Calculated properties

Task: estimate the r²SCAN+rVV10 result for the reaction O-Mo(NtBu)2(NMe2)* + H2O → O-Mo(NtBu)(NHtBu)(NMe2)(OH)* (addition across a double bond; following O-H* + Mo(NtBu)2(NMe2)2 → O-Mo(NtBu)2(NMe2)* + HNMe2; the grafted Mo is bonded to one O of the surface) on α-cristobalite SiO2(101) with 4.9 single Si-OH groups per nm² (1.63 nm² cell) (remark: not checked against measurements).
Answer: Ea from the adsorbed state 0.91 eV, ETS relative to separated reactants 0.68 eV, reverse activation energy 0.77 eV and max(Ej − Ei) over all states i and later states j of the reaction path 0.91 eV

Task: estimate the r²SCAN+rVV10 result for the reaction Cl* + H* → HCl(g) (recombinative desorption) at facing atoms of two dimer rows (Si-Cl and Si-H) on otherwise unpassivated Si(001)-(2×1) (2.36 nm² cell) (remark: this method missed its lab check on barriers; a spin crossing wasn't calculated; a state with two lone dangling bonds may have a lower, spin-polarized form).
Answer: E_act 2.35 eV, Ea,rev (from adsorbed products) 0.01 eV and ΔE‡_overall, largest rise from any state to a subsequent one, desorption step included 2.75 eV